| formula | symmetry | functional | result |
|---|---|---|---|
| monoclinic Y<sub>2</sub>MgRhO<sub>6</sub> | P2<sub>1</sub>/c | r2SCAN shifted to the HSE06 gap | coefficient of direct absorption for 589 nm light 32 per μm |
| monoclinic Ag<sub>2</sub>PuBr<sub>8</sub> | C2/m | r2SCAN+rVV10 shifted to the HSE06 gap | coefficient of direct absorption for 589 nm light 7.0 per μm |
| monoclinic CrP<sub>4</sub>O<sub>12</sub> | P2<sub>1</sub> | r2SCAN+U shifted to the HSE06 gap | coefficient of direct absorption for 589 nm light 13 per μm |
| trigonal WMoSeS<sub>3</sub> | P3m1 | r2SCAN+rVV10 shifted to the HSE06 gap | coefficient of direct absorption for 589 nm light 5.4 per μm |
| AgS2 | C2/m | r2SCAN+rVV10 shifted to the HSE06 gap | coefficient of direct absorption for 589 nm light 45 per μm |
| SrMnHfN3 | P21/m | r2SCAN shifted to the HSE06 gap | coefficient of direct absorption for 589 nm light 5.3 per μm |
| monoclinic Cs<sub>3</sub>TlV<sub>2</sub>Cl<sub>9</sub> | C2/m | r2SCAN+U+rVV10 shifted to the HSE06 gap | coefficient of direct absorption for 589 nm light 0.88 per μm; ideal solar cell efficiency for a 0.5 μm thick absorber with direct absorption only 4.7 % |
| monoclinic Na<sub>2</sub>Mn<sub>2</sub>Cl<sub>7</sub> | C2/m | r2SCAN+U+rVV10 shifted to the HSE06 gap | coefficient of direct absorption for 589 nm light 11 per μm |
| orthorhombic CsAuPo | Pmma | r2SCAN+rVV10 shifted to the HSE06 gap | coefficient of direct absorption for 589 nm light 5.2 per μm |
| rhombohedral Cu<sub>2</sub>Ti<sub>3</sub>Nb(PO<sub>4</sub>)<sub>6</sub> | R3 | r2SCAN+U shifted to the HSE06 gap | coefficient of direct absorption for 589 nm light 9.9 per μm |
| orthorhombic SnGe<sub>2</sub>Te<sub>2</sub>Se | Cmc2<sub>1</sub> | r2SCAN+rVV10 shifted to the HSE06 gap | coefficient of direct absorption for 589 nm light 44 per μm |
| monoclinic Mn<sub>2</sub>Ti<sub>2</sub>O<sub>7</sub> | C2/m | r2SCAN+U shifted to the HSE06 gap | coefficient of direct absorption for 589 nm light 7.6 per μm |